First-principles data

When Co2Al2PbSi (space group Imma) is calculated with PBEsol+SOC, the calculated E_gap is 0.00 eV.